Calculated properties

r2SCAN with HSE06 band edges gives an O_i center in cubic ordered Mg0.25Zn0.75Se in P-43m, cubic (chemically ordered alloy) (remark: a lower state may be missing; the host's gap may be too narrow) a (+/0) CTL above the VBM of 0.18 eV, a (+/0) CTL below the CBM of 2.46 eV, a (0/2-) CTL above the VBM of 1.76 eV and a (0/2-) CTL below the CBM of 0.87 eV.

B3LYP-D4/C-PCM with no outer waters predicts that aqueous [WO(C2O4)(OH)(H2O)2] (distorted octahedral, doublet, ligand bound by 2 carboxyl O; ligand, in any protonation state: oxalate) has a highest ν_harm of 3821 cm⁻¹.

r2SCAN on r2SCAN+rVV10 geometries predicts that an unsupported 6-cation-layer (100) slab cleaved from ferroelectric o-Hf0.5Zr0.5O2 (Pca21) (polar axis c, Hf and Zr in alternate planes, 1×2 cell, bare, doped with 1 Ta for Hf and 1 N for O per 51 Å² cell, dopants in the second cation layer at the face with the lower vacuum level before doping) (remark: not checked against measurements; the doped film is only metastable) has a dissolution energy of monoclinic TaON in the host, releasing monoclinic HfO2 of 0.329 eV per Ta and a change in the vacuum-level step ΔE_vac due to doping (high-E_vac minus low-E_vac surface, labeled before doping) of 0.07 eV.

rev-vdW-DF2 predicts that the band of the Si-O stretch of OH bonded to Si (mixed with the bend of OH bonded to Si; motion of the slab's own bonds; the higher in wavenumber of 2 such; 6 modes per cell) at the reacting site before the step O-HfCl3* + Me2NNH2 → O-HfCl2(NHNMe2)* + HCl (earlier: HfCl4 binds at O-H and loses Cl as HCl) on α-cristobalite SiO2(101) slab bearing 4.9 single silanols (≡Si-OH) per square nanometer of surface (computational cell 1.6 nm² in area) (remark: not checked against measurements) has an integrated IR absorption intensity per cell, polarised along the surface normal of 290 km/mol.

HSE06 ΔSCF on r2SCAN geometries predicts that a Ga atom (neighbours O at 1.79, 1.84, 1.88 and 1.88 Å; nearest metal Zn at 2.87 Å) in a-InGaZnO (In:Ga:Zn = 2:1:3) (no defects, quench #4) (remark: not checked against measurements; a learned potential made the glass) has a Ga 2p core-level shift (CLS) from the mean Ga binding energy in the pristine film of 0.01 eV.

r2SCAN+rVV10 predicts that F_1 on Mo(211) (remark: this method missed its lab check on barriers; the slab's magnetism may be an artefact) has a hopping diffusion barrier E_hop along the lowest-barrier direction of 0.463 eV and a ΔE_hop, second easiest direction of 1.146 eV.

r2SCAN predicts that lanthanum diffusion by exchange with a vacancy in tetragonal Ti2CN in I41/amd, tetragonal (alloy with ordered site occupancy, diffusing atom at a Ti lattice site, forming a pair with a missing Ti atom) has a QTAIM charge of La in the ground-state configuration of 1.58 e, a magnetic moment of La in the lowest-energy state of 0 Bohr magnetons, a defect relaxation volume in the ground state of 16.3 Å3, a closest La-N contact in the lowest-energy structure of 2.24 Å and a closest La-C contact in the lowest-energy structure of 2.27 Å.

r2SCAN+rVV10 + harmonic transition-state theory on rescaled rev-vdW-DF2 geometries and vibrations gives near-surface diffusion of atomic H into the Ru(10-11) slab (most weakly bound H of a 10.6 atoms/nm² adlayer (7 per cell), others left on the surface, from its most stable site ≤2.15 Å deep to the most stable one 2.15–4.3 Å deep, no tunneling) (remark: not checked against measurements) a log₁₀(k/s⁻¹) at 200 °C of 4.8, a log₁₀(k/s⁻¹) at 300 °C of 6.2 and a log₁₀(k/s⁻¹) at 400 °C of 7.3.

HSE06 (relaxed in HSE06) gives Cl interstitial in amorphous In-Ga-Zn-O (In:Ga:Zn = 1:3:2) (site where it relaxes to chloride at q = -1, with Cl–Ga bonds of 2.35 and 2.55 Å, Fermi level at the CBM, referenced to ½Cl2) (remark: a learned potential made the glass; not checked against measurements; one site in one model; includes a lasting rearrangement of the glass) an E^f (q = -1) of -1.09 eV.

HSE06 predicts that a silicon vacancy close to the Si(111)/SiO2 interface (in Si, 1.9 Å from interface 1, site coordinated by 4 Si, EF at the Si VBM, chemical potential referenced to Si) (remark: one site in one model; not checked against measurements) has a defect formation energy E_f for q = +2 of 3.27 eV and a defect formation energy E_f for q = +1 of 3.15 eV.

r2SCAN predicts that Hf_Si–C_Si in β-trisilicon tetranitride in P63/m, hexagonal (in the q = 0 charge state) (remark: such values missed their lab check) has an initial-state ΔBE(N 1s) vs. defect-free crystal (single atom at r = 3.2 Å from defect center) of -0.45 eV, an initial-state ΔBE(N 1s) vs. defect-free crystal (single atom at r = 3.4 Å from defect center) of -0.19 eV, an initial-state ΔBE(Si 2p) vs. defect-free crystal (single atom at r = 3.5 Å from defect center) of -0.22 eV and an average change in silicon 2p binding energy from its perfect-crystal value for 2 atoms 4.1 Å from the defect center (initial-state approximation) of 0.26 eV.

r2SCAN gives an O atom (bonded to 1 In and 2 Ga; 3.83 Å from the defect) at an O vacancy holding one H (charge +1; as H on metal; the missing O was bonded to 3 Ga; nearest metals Ga at 1.8 Å, Ga at 2.0 Å, Ga at 2.1 Å, Ga at 3.1 Å and Ga at 3.6 Å) in indium gallium oxide (amorphous, 1 In per 5 Ga) (remark: such values missed their lab check; a learned potential made the glass) a ¹⁷O quadrupolar coupling constant C_Q of 4.78 MHz and a quadrupolar asymmetry parameter ηQ of 0.35.

DD-RSH-CAM gives a Li_i center in B-diniobium pentoxide (remark: a lower state may be missing; this method missed its lab check) a (+/0) CTL below the CBM of 0.37 eV.

r2SCAN+rVV10 predicts that CF2 on an AlN(10-10) slab terminated by one OH per top Al atom and one H per top N atom (1.08 intact molecules per nm²) (remark: the surface is metastable, as it has a lower form; at best metastable, as a reacted form is lower in r2SCAN+rVV10) has an E_def,surf of 0.53 eV, an adsorbate contribution to the deformation energy of 0.25 eV, an interaction energy of the deformed adsorbate and surface of -1.26 eV, a non-local dispersion part of the adsorption energy of -0.17 eV, an adsorption-induced change in zero-point energy of 0.07 eV and a highest harmonic wavenumber of the adsorbate of 1120 cm⁻¹.

ωB97M(2) with measured sublimation enthalpies and rev-vdW-DF2's formation energy of the solid gives the reaction Ru(acac)2(CO)2(g) + 11/6 SiH3Cl(g) → RuSi(s) + 1/6 SiHCl3(g) + 2 CH3CHO(g) + 4/3 CH3CCH(g) + 2/3 SiCl2(g) + 4 CO(g) + 3 H2(g) (acac: acetylacetonate) (remark: the same calculation in ωB97M-V missed its lab check) a reaction enthalpy at 298 K of 5.83 eV.

HSE06 gives Ti_Ga–C_O in monoclinic gallium sesquioxide (charge 0, spin 1/2, on the Ga site with 6 O at a mean 2.00 Å and the O site with 3 Ga at a mean 1.87 Å, about Cs symmetry, nucleus: O with 3 Ga at 1.84 to 1.96 Å, 3.02 Å from the atom with the most spin) (remark: this charge is never the stable one) a p-orbital spin population in the atom's PAW sphere of 0.017 electrons.

HSE06 predicts that V_O–Ga_Mg in rock-salt magnesium monoxide (charge 0, spin 1/2, about C4v symmetry, nucleus: O with 5 Mg at 2.09 to 2.10 Å and 1 Ga at 2.34 Å, 2.34 Å from the atom with the most spin) has a principal component of A(¹⁷O) with the smallest absolute value of -56.2 MHz, an intermediate-magnitude principal value of the ¹⁷O hyperfine tensor of -56.2 MHz, a largest-magnitude principal value of the ¹⁷O hyperfine tensor of -75.6 MHz and a core contribution to the ¹⁷O Fermi contact term of 4.25 MHz.

G0W0 from r2SCAN + r2SCAN relaxation energies gives a Cl_i center in ferroelectric lithium metatantalate in R3c, rhombohedral (remark: a lower state may be missing; the guest may have taken a host atom's site; an unsure finite-size correction; the host's gap is unsure; not converged with the cell's size; not checked against measurements) a (5+/3+) CTL above the VBM of 1.09 eV.

r2SCAN gives Ti-for-Ni substitution at the CSL interface of NiAl(110) and WC-type TaN(0001) (Ta-terminated) (most stable site, solute coverage 1 atom per 1.51 nm², 13:20 coincidence cell, 16.1° rotation, TaN strained 1.5% and -0.6%) (remark: an idealized interface, with no sites tried inside the TaN) a distance from the Ti solute to the nearest Ni atom of 2.55 Å, a distance from the Ti solute to the nearest Al atom of 2.63 Å, a distance from the Ti solute to the nearest Ta atom of 2.74 Å, an atomic magnetic moment of the Ti solute, Hirshfeld partitioning of 0.00 Bohr magnetons and an atomic volume of the Ti solute (Voronoi) of 14.3 Å3.

r2SCAN predicts that interstitial Pd at the full screw dislocation core in cubic elemental silicon (Si) in Fd-3m, cubic (Burgers vector 1/2⟨110⟩, line along ⟨110⟩, core structure: glide set, reconstructed with a double period, one defect per 15.4 Å of line) has a dNN(Pd), bulk, q = 0 of 2.46 Å, a Löwdin charge of Pd in the bulk, charge state 0 of 0.43 e and a bulk defect relaxation volume (q = 0) of 7.8 Å3.

optB88-vdW on rev-vdW-DF2 geometries predicts that an ordered monolayer of the carboxylic acid C12H22O2 (R-COOH → RCOO* + H*, R = undec-10-enyl, H* on a surface anion) on clean (001) surface of monoclinic HfO2 (molecular coverage 3.79 nm⁻², 1 per periodic cell) (remark: this kind of calculation missed its lab check; such changes were mostly too negative; the surface may rebuild to a lower form; includes a rearrangement of the surface) has a Φ_coated − Φ_uncoated (step in E_vac at zero band bending) of -1.61 eV.

r2SCAN gives amorphous AlN with one added Ti atom (in charge state +1, mean value across supercells) (remark: not checked against measurements; a learned potential made the glass; charge or spin leaves the guest in some cells; a lower path may be missing) a ΔE‡ for 10 Å migration from the lowest-energy site of 3.63 eV.

RPBE-D3//r2SCAN+rVV10 predicts that Hf(NMe2)4 adsorbed on amorphous Ta2O5 with 4.7 OH per nm² (coverage 0.79 per nm², reacted: HfC8H26N4 (with H2 from the surface, on O)) (remark: not checked against measurements; one small patch, and a learned potential made the glass; the surface is metastable, as it has a lower form; other products may be lower) has a reactive chemisorption energy, gas-phase reference (negative = exothermic) of -4.02 eV.

DD-RSH-CAM predicts that an Au_Zr center in ordered Hf0.5Zr0.5O2 in Cmmm, orthorhombic has a luminescence band width at 300 K for capture of an electron by the defect with charge -1 of 0.87 eV.